{"formula": "Gd15Cu16ScO48", "sg": "R3", "xc": "HSE", "remark": "the magnetic order is undecided", "maximum local magnetic moment [μB]": 6.88, "net magnetization [T]": 0.09}
{"formula": "Gd5Ru2O12", "sg": "C2/m", "case": "(100) surface, slab: large", "xc": "RPBE", "hydrogen adsorption energy calculated with the RPBE functional [eV]": -1.02, "ΔE_CH₃* (RPBE) [eV]": 0.53, "E_ads(H) − E_ads(CH₃) (RPBE) [eV]": -1.54}
{"formula": "orthorhombic Sc₂CoSn₆", "sg": "Cmmm", "case": "(010)-oriented surface", "xc": "r²SCAN", "remark": "on the Sc side of (010), next to Sc", "E_FS(CH₄ dissociation, adjacent fragments, r²SCAN) [eV]": 0.70}
{"formula": "Nb2O5", "sg": "C2/m", "case": "(001) surface", "xc": "r²SCAN", "surface formation energy [J/m²]": 0.01}
{"formula": "orthorhombic Ta₃Nb₁₃", "sg": "Amm2", "case": "(122)-oriented surface", "xc": "r²SCAN", "surface formation energy [J/m²]": 2.44}
{"formula": "As2TeSe2", "sg": "P21/c", "case": "(010) surface", "xc": "RPBE", "carbon adsorption energy calculated with the RPBE functional [eV]": 3.73}
{"formula": "monoclinic Ag₂HgSiTe₃Se", "sg": "Cm", "xc": "the study of doping limits (r2SCAN+rVV10, against HSE06's band edges)", "E_C − E_F at the n-type doping limit [eV]": 0.40, "E_F − E_V at the p-type doping limit [eV]": 0.04}
{"formula": "tetragonal Pr₂HgSi₂", "sg": "P4/mbm", "xc": "r²SCAN", "remark": "4f moments left out", "magnetic moment [Bohr magnetons per atom]": 0.00}